Calculated properties

crystal, symmetry, system, method, work function φ [eV]
(10-10)-oriented Ba2MgAu6Al surface, R-3m, 7.9 Å film, HSE06, 3.69